Computed values

crystal & space group & system & functional & remark & result \\
\hline
BiMgVO5 & P21/c & - & DD-r2SCANH with spin-orbit coupling & - & DD-r2SCANH minimum direct gap minus fundamental gap 0.05 eV \\
(001) Rh6SiAsP surface & I4mm & - & RPBE & - & DFT (RPBE) adsorption energy for N* -0.45 eV; DFT (RPBE) adsorption energy for O* 0.80 eV; nitrogen adsorption energy minus oxygen adsorption energy calculated with the RPBE functional -1.25 eV \\
(100) CdBeO2 surface & Pna21 & - & r2SCAN+rVV10 & - & IE (semilocal DFT) 6.02 eV; depth of the conduction band minimum below the vacuum level in semilocal DFT 4.13 eV \\
SnS with 30% SnSe, doped with 10^18.4 cm⁻³ Na, grown at 300 °C with anion share 1 & - & - & VASP (PBEsol) & an upper limit & log10 of the compensating charge concentration in cm⁻³ 12 \\
Hg2CrO5 & C2/m & - & r2SCAN+U & - & D_calc 6.62 g/cm3 \\
TiGeSe & P4/nmm & - & r2SCAN+rVV10 & - & D_calc 6.53 g/cm3; cohesive energy 4.79 eV atom⁻¹; N(E_F) 0.235 per eV per atom \\
Rh7Si6Te8 & P21/c & - & r2SCAN & - & volume per atom 19.6 Å3/atom \\
InSe, doped with 10^17.45 cm⁻³ Zn, grown at 650 °C with anion share 1 & - & - & our DFT code (r2SCAN) & in holes, at the solubility limit & log10 doping limit (cm⁻³) 17.19 \\
Tl2AlBO4 & R3 & - & HSE06 & - & net magnetic moment μ 0.00 μB per atom \\
Cs8Sb2O9 & P-1 & - & r2SCAN & - & D_calc 4.71 g/cm3; cohesive energy 3.51 eV atom⁻¹ \\
NaTl2ScF6 & Fm-3m & - & r2SCAN+rVV10 & - & calculated smallest valence-to-conduction band separation at the same k-point 4.88 eV \\
Li2PdCl6 & P-31m & - & r2SCAN+rVV10 & - & D_calc 3.13 g/cm3; cohesive energy 2.93 eV atom⁻¹ \\
NaGe3P3 & Pmc21 & H in an interstitial position & r2SCAN, against HSE06's band edges & - & deepest defect transition level, from the nearer of the VBM and CBM 0.49 eV; H_i donor level below the CBM 0.49 eV; acceptor level position above E_v 1.32 eV \\
sample of AlN with 10^15.7 Mg and 10^19 In dopant atoms per cubic centimeter that was grown at 900 °C (anion share 1, hydrogen pressure 10^0 bar) before annealing at 850 °C & - & - & VASP (PBEsol with hybrid band edges) & hydrogen from H2 or its compound with the anion, whichever gives it the lower chemical potential & acceptor ionization energy 1.22 eV \\
InP with 3×10¹³ cm⁻³ Mg at −0.15% strain & - & - & VASP (r2SCAN) & - & impurity ionization energy 36.6 meV; rms radius r_rms 2.92 nm; carrier freeze-out temperature 45.9 K \\
PbNbS2 & P-3m1 & - & r2SCAN & - & E_f -0.96 eV atom⁻¹ \\